Calculated properties

With RPBE, we obtain for F segregated to the coincidence interface between Cu(111) and Ti(0001) (Γ = 1/0.66 atoms/nm², 4:3 interface supercell, twisted by 30°, Ti lattice strained -0.6% and -0.6%) (remark: the same calculation in r2SCAN missed its lab check; an idealized interface, with no sites tried inside the Ti; the conductor would break within itself first) a Rice-Wang embrittlement energy per solute atom, signed negative for embrittlers and positive for cohesion enhancers, solute ending up on the Ti fracture surface of -2.46 eV. Calculations on an H atom (neighbours Ga at 1.61 Å (which has 3 O), Zn at 1.95 Å (3 O); nearest O at 2.84 and 2.88 Å) at an O vacancy holding two H (charge +2; as one H on metal and a hydroxyl; the missing O was bonded to 2 Ga and 1 Zn; nearest metals Ga at 1.8 Å, Zn at 2.2 Å, Ga at 2.9 Å, Zn at 3.1 Å and Ga at 3.2 Å) in a-Ga-Zn-O (cation ratio Ga:Zn = 1:1) with LAK on r²SCAN geometries (remark: such values missed their lab check, which had only other elements; a learned potential made the glass) yield a quadrupolar coupling C_Q(²H) of 0.077 MHz and an EFG asymmetry parameter η of 0.12.